thallium tungsten oxide Tl2WO4 (space group C2/m); GGA-PBE; ρ_calc: 7.15 g/cc; energy relative to competing phases: -165 meV atom⁻¹; atomisation energy per atom: 5.21 eV/atom [experimental value: Tl2WO4 (hexagonal): density = 7.854 g/cm³]
Mn3CrTe4 (space group I-42m); r²SCAN+rVV10; V/N: 28 Å³/atom
rubidium aluminum hydride Rb2Al2H3 (space group C2/m); r2SCAN meta-GGA; ΔH_f: -0.2 eV/atom
Cs2LiGaF6 (space group P-3m1); GGA-PBE; ΔH_f: -2.8 eV/atom